compound	system	method	remark	apparent activation energy relative to the gas-phase reactant [eV]
CH3CH2I* → C2H5* + I* on ethylbenzene-precovered Ru(0001) (1.3 molecules/nm²)	1.59 nm² cell, PhEt: ethylbenzene	optB88-vdW//rev-vdW-DF2	the same calculation in rev-vdW-DF2 missed its lab check on clean surfaces' barriers; any barrier to entering the layer is left out	-0.85